First-principles data

We ran PBE on SnGe2O6 (C2) (remark: doubtful) and found that its harmonic mean of the directional hole effective masses is 5.087 m_e.

We ran rev-vdW-DF2 on a sheet of CdSnI3Br (Cm) (2 layers) and found that its harmonic mean of the directional hole effective masses is 0.834 m_e.

When ordered InBr₀.₅I₀.₅ (Amm2) is calculated with LDA, the harmonic mean of the directional hole effective masses is 0.217 m_e, the modulus of rigidity (Hill average) is 10.87 GPa, the isotropic Young's modulus in the Voigt–Reuss–Hill (VRH) scheme is 28.54 GPa and the Hill-averaged Poisson ratio is 0.312.

When ordered Hf₀.₅Zr₀.₅Br₂Cl₂ (P2) is calculated with rVV10 (remark: doubtful), the harmonic mean of the directional hole effective masses is 1.526 m_e.

We ran PBE on Mg4ZnCd2O7 (Cm) and found that its harmonic mean of the directional hole effective masses is 1.343 m_e and its enthalpy of mixing ΔH_mix from the C2/m end members Mg₄Zn₃O₇ and Mg₄Cd₃O₇ is 15.98 meV per atom.

When InGa3S4 (Pm) is calculated with PBEsol, the harmonic mean of the directional hole effective masses is 0.617 m_e, the modulus of rigidity (Hill average) is 24.73 GPa, the isotropic Young's modulus in the Voigt–Reuss–Hill (VRH) scheme is 59.21 GPa, the highest Gamma-point phonon wavenumber of the calculated cell is 373.1 cm⁻¹, the enthalpy of mixing ΔH_mix from the Pnnm end members InS and GaS is 9.744 meV per atom and the Hill-averaged Poisson ratio is 0.197.

When ordered In₀.₅GaAl₀.₅O₃ (Cm) is calculated with PBEsol (remark: doubtful), the harmonic mean of the directional hole effective masses is 3.760 m_e.

We ran LDA on Cs₃HF₂ (Immm) (remark: doubtful) and found that its harmonic mean of the directional hole effective masses is 1.432 m_e.

We ran r²SCAN on YSc2InAlN5 (Imm2) and found that its harmonic mean of the directional hole effective masses is 0.460 m_e.

We ran GLLB-SC on GeSnSiN₄ (Pm) (remark: doubtful) and found that its harmonic mean of the directional hole effective masses is 2.114 m_e.

We ran r2SCAN+D3(BJ) on ZrSn₃Se₈ (P3̄m1) and found that its harmonic mean of the directional hole effective masses is 0.354 m_e.

When B₈N₄As₃P (R3m) is calculated with GFN1-xTB (tight binding) (remark: doubtful: the gap is so narrow that the bands may be inverted), the harmonic mean of the directional hole effective masses is 0.246 m_e.

When Cs₂LiGaH₄F₂ (C2/m) is calculated with LDA (remark: doubtful), the harmonic mean of the directional hole effective masses is 0.772 m_e.

When an ultrathin sheet of boron nitride (BN) (P6̄m2) (1L) is calculated with GLLB-SC, the harmonic mean of the directional hole effective masses is 0.776 m_e.

We ran LDA on lead(II) oxide (PbO) (Pmn2₁) and found that its harmonic mean of the directional hole effective masses is 3.008 m_e.

We ran PBE+D3(BJ) on Ga3Al3Sb5P (Cm) and found that its harmonic mean of the directional hole effective masses is 0.118 m_e.

We ran vdW-DF2 on Pb2CaWO6 (I4/m) and found that its harmonic mean of the directional hole effective masses is 1.138 m_e.

When ordered MgSn₀.₅Si₀.₅N₂ (I4̄) is calculated with revPBE, the harmonic mean of the directional hole effective masses is 1.099 m_e.

We ran LDA on an ultrathin sheet of 6R-lead(II) iodide (1L) and found that its harmonic mean of the directional hole effective masses is 1.107 m_e.

When KScHfSnO₆ (Pm) is calculated with rSCAN (remark: doubtful), the harmonic mean of the directional hole effective masses is 3.652 m_e.

When MnP₂GeSe₆ (C2) is calculated with rev-vdW-DF2, the harmonic mean of the directional hole effective masses is 0.658 m_e and the maximum local spin moment is 4.163 μB.

When an ultrathin sheet of ScHO₂ (Cmc2₁) (1L) is calculated with vdW-DF-cx, the harmonic mean of the directional hole effective masses is 0.774 m_e.

When an ultrathin sheet of aluminium chloride (AlCl₃) (C2/m) (number of layers: 2) is calculated with optB88-vdW, the harmonic mean of the directional hole effective masses is 1.867 m_e.

We ran r2SCAN+D3(BJ) on Sb₂Ge₃O₉ (P6₃/m) and found that its harmonic mean of the directional hole effective masses is 1.522 m_e.

We ran r²SCAN on ordered CuBr₀.₇₅Cl₀.₂₅ (P4̄3m) and found that its harmonic mean of the directional hole effective masses is 0.721 m_e, its modulus of rigidity (Hill average) is 11.04 GPa, its isotropic Young's modulus in the Voigt–Reuss–Hill (VRH) scheme is 30.91 GPa, its highest Gamma-point phonon wavenumber of the calculated cell is 216.8 cm⁻¹, its enthalpy of mixing ΔH_mix from the F4̄3m end members CuCl and CuBr is 2.805 meV per atom and its Hill-averaged Poisson ratio is 0.399.

When ordered Ba₂Hf₀.₅Zr₀.₅Si₂O₈ (P4) is calculated with LDA, the harmonic mean of the directional hole effective masses is 2.706 m_e and the enthalpy of mixing ΔH_mix from the P4bm end members Ba₂HfSi₂O₈ and Ba₂ZrSi₂O₈ is -0.042 meV per atom.

When ordered Hf₀.₈Zr₀.₂S₂ (C2/m) is calculated with LDA, the harmonic mean of the directional hole effective masses is 0.605 m_e.

We ran r²SCAN on ordered Al₀.₃In₀.₅Ga₀.₂As (Pm) and found that its harmonic mean of the directional hole effective masses is 0.141 m_e and its enthalpy of mixing ΔH_mix from the Cm end members In₄GaAs₅ and Al₄GaAs₅ is 5.917 meV per atom.

When ordered Ga₀.₅Al₀.₅Sb₀.₅As₀.₅ (Cm) is calculated with PW91, the harmonic mean of the directional hole effective masses is 0.087 m_e.

We ran optB86b-vdW on ordered Ge₁.₅Sn₀.₅SiN₄ (Pm) (remark: doubtful) and found that its harmonic mean of the directional hole effective masses is 1.832 m_e.

When Cs2AlGaS4 (C2) is calculated with SCAN, the harmonic mean of the directional hole effective masses is 2.063 m_e.

When silica (SiO₂) (P6₃22) is calculated with r2SCAN+rVV10, the harmonic mean of the directional hole effective masses is 1.721 m_e.